Computed values

Crystal & System & Method & Remark & VBM depth below vacuum [eV] \\
\hline
WMoTe4 & sheet, -1% biaxial strain in its plane & PBEsol & - & 4.81 \\
W2Se3S & sheet & PBEsol & doubtful & 5.43 \\
GaAsP$_{2}$ & freestanding sheet, +1.5% uniaxial strain along a shortest lattice vector, other dimensions held & PBE & doubtful & 5.68 \\
BiSbTe$_{3}$ & freestanding sheet & HSE06 & doubtful & 5.35 \\